Calculated properties

Within PBE+D3(BJ), a Se-for-I substitution (next to 4 Hf) in Hf2P3I3 in Pm, monoclinic (16.7% Se) is found to have a cell parameter a of 5.587 Å, a lattice constant b of 3.804 Å, an average bond length at the dopant site (4 nearest neighbors) of 2.923 Å and a relative change in volume per atom of -3.551 %. Within PBE+D3(BJ), Mo2S3Se in C2/m, monoclinic is found to have a cell parameter a of 25.15 Å, a lattice constant b of 3.180 Å, a cell parameter along the c axis of 5.503 Å, a density of 5.667 g/cm^3, a mean nearest-neighbor separation of 2.419 Å and a lattice parameter β (conventional cell) of 102.2 deg. Within PBEsol, a Ga-for-Pb substitution (site 3 of 5) in PZT 60/40 in Cm, monoclinic (1 in 5) is found to have a cell parameter a of 17.23 Å, a lattice constant b of 5.715 Å, a cell parameter along the c axis of 7.150 Å, an average bond length at the dopant site (3 nearest neighbors) of 1.975 Å and a relative change in volume per atom of -0.563 %. Within PBE, In2AsSb in P-4m2, tetragonal is found to have a cell parameter a of 4.531 Å and a cell parameter along the c axis of 6.436 Å. Within PBEsol, scandium gallium aluminum nitride (ScGa2Al3N6) in Cm, monoclinic is found to have a cell parameter a of 11.61 Å, a lattice constant b of 3.198 Å and a cell parameter along the c axis of 7.571 Å. An O-for-N substitution (site 2 of 3) in Ti7CN6 in R-3m, rhombohedral (5.56% O) was studied in PBEsol, where its cell parameter a equals 2.985 Å, its cell parameter along the c axis equals 51.18 Å, its average bond length at the dopant site (6 nearest neighbors) equals 2.206 Å and its relative change in volume per atom equals 0.267 %. Within PBE+D3(BJ), an Al-for-Mo substitution in WMoO2S2 in P-6m2, hexagonal (under -1% of biaxial strain in the (0001) plane (on the ordered crystal's own axes), 1 in 4) is found to have a cell parameter a of 2.939 Å, a cell parameter along the c axis of 11.14 Å, an average bond length at the dopant site (6 nearest neighbors) of 2.037 Å and a relative change in volume per atom of -1.412 %. A S-for-P substitution in calcium cadmium phosphide (CaCd2P2) in P-3m1, trigonal (1 in 12) was studied in r2SCAN, where its cell parameter a equals 4.321 Å, its cell parameter along the c axis equals 6.994 Å, its average bond length at the dopant site (7 nearest neighbors) equals 2.894 Å and its relative change in volume per atom equals 0.623 %.